According to r2SCAN, Hf3ScP4 (P3m1) (remark: without LO-TO splitting) has a highest phonon wavenumber at q = 0 (without LO–TO splitting) of 378 cm-1.
At the DD-RSH-CAM level, BeZnGe2As4 (I-4) (+6.75% shear strain between [100] and [001]) shows a calculated E_g of 0.81 eV.
At the vdW-DF2 level, orthorhombic Fe4AsP (Imma) (remark: not the ground state) shows a net magnetic moment μ of 1.06 μ_B/atom.
At the r2SCAN level, trigonal SrMg2N2 (P-3m1) ((0001)-plane biaxial strain: +2%) shows a volume of 14.8 Å^3/atom.
At the TASK level, Li4AgI5 (R3m) shows an average electron effective mass of 0.49 m0.
According to r2SCAN, monoclinic PbCdSn2Te4 (P2/m) (under uniaxial strain of -1.6% in the [001] direction) has a calculated E_g of 0.00 eV.
At the SevenNet-l3i5 (machine-learned potential) level, monoclinic ScNbO4 (C2/m) shows a Voigt–Reuss–Hill shear modulus of 47.32 GPa, a VRH-averaged elastic modulus E of 128.4 GPa, a VRH Poisson's ratio of 0.356, a polycrystalline longitudinal sound velocity of 7.339 km s⁻¹, a polycrystalline shear wave velocity of 3.468 km s⁻¹ and a θ_D^el of 479.8 K.
According to PET-MAD-S 1.6 (machine-learned potential), orthorhombic Au3Cu5 (Cmmm) has a volume of 13.9 Å^3/atom.
According to rigid-ion Morse (force field), scheelite-type ZrGeO4 ((001)-plane biaxial strain: +1.5%) has a lowest q = 0 optical phonon frequency ν_opt (minus sign if imaginary) of 173.1 cm-1.
According to r2SCAN+D3(BJ), Sr2AuO2Cl (R-3m) (on the lattice of Sr2AuO2Br) has a lowest q = 0 optical phonon frequency ν_opt (minus sign if imaginary) of 50.08 cm-1, a mean high-frequency relative permittivity of 3.474, a polarization-averaged long-wavelength refractive index of 1.864 and a linear birefringence (e-ray index minus o-ray index) of -0.023.
According to r2SCAN+D4, Ba2HgO2Br2 (C2/m) (+2.4% uniaxial strain along [001], other dimensions held) has a lowest q = 0 optical phonon frequency ν_opt (minus sign if imaginary) of 60.16 cm-1, a mean high-frequency relative permittivity of 3.598 and a polarization-averaged long-wavelength refractive index of 1.897.
According to r2SCAN, tetragonal TiPtAg (I4mm) (keeping the TiNiAg lattice) has an average nearest-neighbor distance ⟨d_NN⟩ of 2.610 Å and an average distance from the Pt site to its 9 nearest neighbors of 2.661 Å.
At the LDA level, CTe2 (Pa-3) shows a lowest q = 0 optical phonon frequency ν_opt (minus sign if imaginary) of 19.06 cm-1.
At the HSE06 level, InO (I4/mmm) (at 2 GPa) shows a calculated E_g of 1.79 eV.
At the PET-MAD-S 1.6 (machine-learned potential) level, tetragonal CdSc4Zr (P4/mmm) shows a volume of 23.8 Å^3/atom.
According to PET-OMAD-S (machine-learned potential), ZrAl2Ga (P4/mmm) has a K_0 of 94 GPa.
According to PBE0, cubic SiN2 (Pa-3) ((001)-plane biaxial strain: +2.4%) has a calculated direct gap E_g,dir of 7.825 eV.
At the v2-sregTM level, CdCoOS (P4/nmm) shows a net magnetic moment μ of 0.20 μ_B/atom.
At the r2SCAN level, hexagonal Al5C3N (P63mc) (under uniaxial strain of -1% in the [11-20] direction) shows a calculated direct gap E_g,dir of 1.888 eV.
At the PET-OMAD-S (machine-learned potential) level, GaAlAsSb (Pmc21) (remark: without LO-TO splitting) shows a highest phonon wavenumber at q = 0 (without LO–TO splitting) of 340 cm-1.
According to MACE-MPA-0 (machine-learned potential), BeHg2ZnTe4 (R3m) (+1.2% biaxial strain in the (10-10) plane) has a total energy per atom referenced to zero strain of 1.954 meV atom⁻¹ and a direction-averaged in-plane stress σ_ip (positive for tension) of 0.821 GPa.
According to optB88-vdW, PSeCl (P21/m) has a formation energy of -0.30 eV/atom.
At the HISS level, orthorhombic TaOsFeZn (Imm2) shows a net magnetic moment μ of 0.75 μ_B/atom.
According to optPBE-vdW, trigonal La3In2Ga (P-3m1) has a DOS within ~0.2 eV of E_F of 0.620 states/eV per atom.
At the MACE-MPA-0 (machine-learned potential) level, monoclinic Lu2ScSn3O6 (C2/m) shows a volume of 16.2 Å^3/atom.
According to HSE06, rhombohedral CaSe (R3m) (keeping the SrSe lattice) has a calculated E_g of 3.05 eV. Measurements on unstrained CaSe (NaCl type, Fm-3m) find a band gap of 3.85 eV (single crystal, 2 K, indirect, X conduction band to Gamma valence band).
According to PET-OMAD-S (machine-learned potential), monoclinic Mg3ZnSeTe3 (Cm) ((100) plane strained biaxially by +1.5%, remaining dimensions unchanged) has a lowest q = 0 optical phonon frequency ν_opt (minus sign if imaginary) of 36.74 cm-1.
At the rev-vdW-DF2 level, orthorhombic LiGaSeS (I212121) shows a formation energy of -1.02 eV/atom.
According to HSE06, AgIrS2 (R-3m) (on the lattice of AuIrS2) has an average nearest-neighbor distance ⟨d_NN⟩ of 2.332 Å and an average distance from the Ag site to its 2 nearest neighbors of 2.324 Å.
At the PBEsol level, tetragonal RbNa2CuO2 (I4mm) (remark: doubtful) shows a harmonic mean of the directional hole effective masses of 2.784 m0.
At the PBEsol level, rhombohedral MgZr2C (R3m) shows a calculated E_g of 0.00 eV.
At the SevenNet-0+D3(BJ) (machine-learned potential) level, BaBi2O4 (R-3m) shows a K_0 of 47 GPa.